DFT results

## α-quartz silica (P3₂21), nitrogen–tin complex (N_{O}–Sn_{Si}), charge 0, spin 1/2, about C1 symmetry, nucleus: O with 2 Si at 1.61 to 1.62 Å, 2.65 Å from the atom with the most spin
hybrid DFT (HSE06) results
isotropic ¹⁷O hyperfine coupling a: -4.05 MHz
axial ¹⁷O hyperfine coupling b (A∥ = a + 2b): -7.45 MHz
quadrupole coupling eQVzz/h of ¹⁷O: -5.22 MHz
field-gradient asymmetry η: 0.36
net spin on the atom (in its Voronoi cell): 0.039 electrons
net s spin on the atom (in its PAW sphere): 0.001 electrons

## Sn_4 supported on the 0.25 ML (2×2) phase of hcp-bound O on Ru(0001), no reaction with the surface
RPBE results
remark: the same calculation in r2SCAN+rVV10 missed its lab check
energy of the heaped or upright form less the flat-lying form: 0.42 eV

## a-InGaZnO₄ (low density, 4.75 g/cc), In atom (bonded to 5 O at 2.10 to 2.15 Å), quenched structure 7, no defects
r²SCAN with semicore states results
remark: such values missed their lab check, which had only other elements; a learned potential made the glass
quadrupole coupling C_Q of ¹¹⁵In: 308 MHz

## monoclinic hafnium oxide (P2₁/c), fluorine–vacancy complex (F_{O}–Va_{O}), charge +1, on the O site with 4 Hf at 2.14 to 2.25 Å and the O site with 3 Hf at 2.04 to 2.14 Å, atom: Hf with 5 O at 2.04 to 2.19 Å and 1 F at 2.15 Å, 2.1 Å from the defect
PBEsol ΔSCF on r²SCAN geometries results
remark: such values missed their lab check, which had only other elements; the frozen core may make Hf's shifts 10 to 20% too large
core-level Hf 4f binding-energy shift (relative to the perfect crystal): -0.03 eV

## ring cleavage of surface-bound cyclo[C(CH₂CH₃)(O)CHCHCHCHCH] to give the open-chain species CH₃CH₂C(O)CHCHCHCHCH* on Mo(110)
RPBE//rev-vdW-DF2 results
remark: not checked against measurements
reaction energy (each species adsorbed separately): -0.46 eV

## PCl₃ adsorbate on the clean (111) surface of copper, non-dissociative adsorption, θ = 1.14 nm⁻²
rev-vdW-DF2 results
remark: at best metastable, as a reacted form is lower in r2SCAN+rVV10
shortest bond from adsorbate P to surface Cu: 2.23 Å

## silicon, tin–tellurium complex (Sn_{Si}–Te_{Si}), charge +2, atom: Te with 3 Si at 2.60 Å and 1 Sn at 2.83 Å, part of the defect
HSE06 ΔSCF on r²SCAN geometries results
remark: such values missed their lab check, which had only other elements; one k-point can split like atoms by about 0.3 eV
core-level Te 3d binding-energy shift (relative to Te on Si's site at charge +2): -0.21 eV